Calculated properties

Formula, System, Functional, Remark, Segregation energy vs. lowest-energy bulk site in Rh (E_seg < 0: bound) [eV]
"asymmetric coincidence boundary in fcc Rh (Σ27, 35.4°, (1 -4 1)∥(-11 -4 5)) with an O interstitial", "site ranked 104 of 146 by stability with a machine-learned interatomic potential (1 = most stable), 1.09 solute atoms/nm²", RPBE, not checked against measurements, -0.59